crystal  space group  system  theory  remark  result
AuCu2Sn4  -  (0001) film, about 9 Å thick (on the ordered crystal's own axes), with Bi for the outermost Sn  WC  -  density of states N(E) averaged over approximately E_F ± 0.2 eV 0.493 states/eV per atom
cubic FeCaBa2O6  Fm-3m  -  r2SCAN meta-GGA  -  density of states N(E) averaged over approximately E_F ± 0.2 eV 0.408 states/eV per atom; spin polarisation near the Fermi level -99.95 %; largest atomic spin magnetic moment 2.431 μB
tetragonal Al2Zn2Mg  I4/mmm  (1 0 0) surface, 5.8 Å thick  DFT (PBEsol)  doubtful  density of states N(E) averaged over approximately E_F ± 0.2 eV 0.508 states/eV per atom
orthorhombic PtTi  Pnma  (0 0 1) surface, 5.4 Å thick  TM  -  density of states N(E) averaged over approximately E_F ± 0.2 eV 0.836 states/eV per atom
tetragonal SnGaMn  I4/mmm  (0 0 1) surface, 12.2 Å thick  r2SCAN meta-GGA  -  density of states N(E) averaged over approximately E_F ± 0.2 eV 0.483 states/eV per atom; spin polarisation near the Fermi level -35.13 %; largest atomic spin magnetic moment 3.795 μB
hexagonal SnV  P6/mmm  -  SCAN+rVV10  doubtful: the average over energy may be far from the value at the Fermi level itself, and can even change the other way  density of states N(E) averaged over approximately E_F ± 0.2 eV 0.743 states/eV per atom
tetragonal ZnCuBa4  P4/mmm  (1 1 0) surface, 11.3 Å thick  HSE06 hybrid DFT  -  density of states N(E) averaged over approximately E_F ± 0.2 eV 0.902 states/eV per atom
GdCu2Si2  I4/mmm  (100) surface, 4.0 Å film  TM  doubtful  density of states N(E) averaged over approximately E_F ± 0.2 eV 0.432 states/eV per atom
tetragonal NiRu4Y5  P4/mmm  -  HSE06 hybrid DFT  -  density of states N(E) averaged over approximately E_F ± 0.2 eV 0.388 states/eV per atom
monoclinic In2Au3Pt  C2/m  (1 0 0) surface, 12.7 Å thick  HSE06 hybrid DFT  -  density of states N(E) averaged over approximately E_F ± 0.2 eV 0.229 states/eV per atom
tetragonal NbTaTi2N4  I4/mmm  -  DFT (PBEsol)  -  density of states N(E) averaged over approximately E_F ± 0.2 eV 0.451 states/eV per atom; modulus of rigidity (Hill average) 181.8 GPa; E_Hill 459.6 GPa; stiffness matrix element C11 725.0 GPa; stiffness matrix element C12 119.0 GPa; stiffness matrix element C13 127.3 GPa
tetragonal PtIr2  I4/mmm  (1 0 0) surface, 6.8 Å thick  HSE06 hybrid DFT  -  density of states N(E) averaged over approximately E_F ± 0.2 eV 0.908 states/eV per atom
ZrRuPdGa  I-4m2  (100) surface, 6.3 Å film  r2SCAN meta-GGA  -  density of states N(E) averaged over approximately E_F ± 0.2 eV 0.746 states/eV per atom
monoclinic Ag3Au8  C2/m  (1 0 0) surface, 8.8 Å thick  HSE06 hybrid DFT  -  density of states N(E) averaged over approximately E_F ± 0.2 eV 0.255 states/eV per atom
ScZrRuCo  F-43m  (110) surface, 11.2 Å film  HSE06 hybrid DFT  -  density of states N(E) averaged over approximately E_F ± 0.2 eV 0.514 states/eV per atom
monoclinic Ga5Rh2  C2/c  (0 0 1) surface, 3.6 Å thick  DFT (PBEsol)  -  density of states N(E) averaged over approximately E_F ± 0.2 eV 0.767 states/eV per atom